DFT results

* tetragonal PbTiO3 (P4mm), Ta substituting for Pb, 1 in 8: optB88-vdW theoretical largest energy gap near the Fermi level 1.932 eV, theoretical energy of the lowest unoccupied state relative to the highest occupied state 0.000 eV
* LaCuW2O8 (P-1), P substituting for O (site 7 of 8), 1 in 16: HSE06 theoretical largest energy gap near the Fermi level 1.627 eV, theoretical energy of the lowest unoccupied state relative to the highest occupied state 1.627 eV, M$_{tot}$ per cell 1 μ_B, maximum atom-resolved spin moment 0.408 μ_B
* RbKMgCl$_4$ (I4mm, #107), Bi$_{Mg}$, site fraction 1/5: DD-RSH-CAM (remark: doubtful) theoretical largest energy gap near the Fermi level 3.849 eV
* Cu$_2$InAlSSe$_3$ (P1, #1), Cu$_{Al}^{×}$, 40-atom supercell: B3PW91 (remark: doubtful: the moment doesn't fit the electron count, so bands are partly filled on this k-mesh) theoretical largest energy gap near the Fermi level 0.889 eV, theoretical energy of the lowest unoccupied state relative to the highest occupied state 0.000 eV, M$_{tot}$ per cell 0.997 μ_B, maximum atom-resolved spin moment 0.185 μ_B